1. Ni2Pt3O8 in C2/m: r²SCAN+U and HSE06 ε(0) 9.0
2. NaGdCl4 in P-1: r²SCAN+rVV10 and HSE06 ε(0) 7.4
3. monoclinic LuBiO4 in P21/c: DFT (r2SCAN) ε(0) 25.8
4. AgZn(SO4)2 in C2/m: PBEsol+U ε(0) 11.8
5. trigonal ScInTeO6 in P-31c: DFT (r2SCAN) ε(0) 13.0
6. K2NaCo(CN)6 in P21/c: DFT (r2SCAN) ε(0) 5.4
7. Ni5O6 in C2/m: r²SCAN+U and HSE06 ε(0) 12.0
8. trigonal ferric phosphate: r²SCAN+U and HSE06 ε(0) 6.3
9. La2(SO4)3 in C2/c: DFT (r2SCAN) ε(0) 8.6
10. tetragonal NaCuO in I4/mmm: DFT (r2SCAN) ε(0) 6.4
11. half-Heusler ScPdSb: DFT (r2SCAN) ε(0) 19.4
12. Ba2MnSnO6 in Fm-3m: r²SCAN+U and HSE06 ε(0) 21.2
13. EuBi2O4I in P4/mmm: r²SCAN and HSE06 ε(0) 24.6
14. orthorhombic CsTmCoS3 in Cmcm: r²SCAN+rVV10 and HSE06 ε(0) 10.7
15. tetragonal BaMn2Sb2 in I4/mmm: r²SCAN+rVV10 and HSE06 ε(0) 20.6
16. hexagonal AgCuCr2O4 in P-6m2: r²SCAN+U and HSE06 ε(0) 8.8
17. monoclinic CsY(SeO3)Cl2 in P21/c: r²SCAN and r²SCAN+rVV10 ε(0) 7.0
18. monoclinic AgZnInSe3 in Cm: r²SCAN and r²SCAN+rVV10 ε(0) 10.8
19. orthorhombic GaAlO3 in Pna21: DFT (r2SCAN) ε(0) 14.5
20. Zr2Pd2InBi in I-42d: DFT (r2SCAN) ε(0) 25.1
21. Mg3CdS4 in P-43m: DFT (r2SCAN) ε(0) 6.8
22. AgIn5Te8 in P-42m: r²SCAN and r²SCAN+rVV10 ε(0) 12.5
23. monoclinic strontium mononitride (SrN) in C2/m: r²SCAN and HSE06 ε(0) 13.8
24. monoclinic BaIn2As2 in P2/m: r²SCAN and r²SCAN+rVV10 ε(0) 19.1
25. tetragonal Y2GeMoO8 in I-4: DFT (r2SCAN) ε(0) 15.6
26. orthorhombic CsCoCl3·2H2O in Pcca: r²SCAN+U and HSE06 ε(0) 6.3
27. triclinic BaBS3 in P1: r²SCAN and r²SCAN+rVV10 ε(0) 8.8
28. rhombohedral SiAsSe3 in R-3: r²SCAN and r²SCAN+rVV10 ε(0) 13.9
29. kotoite (magnesium orthoborate): DFT (r2SCAN) ε(0) 7.1; vs experiment: static permittivity 7.2 (ceramic, at 16 GHz)
30. monoclinic silica (SiO2) in C2/m: DFT (r2SCAN) (remark: has imaginary modes) ε(0) 3.2; vs experiment: SiO2 (amorphous, quartz glass): static permittivity 3.8
31. tetragonal barium indate (Ba2In2O5) in P4/mmm: DFT (r2SCAN) ε(0) 32.8
32. tetragonal Zr2TiNi4Sb4 in I-42m: DFT (r2SCAN) ε(0) 23.2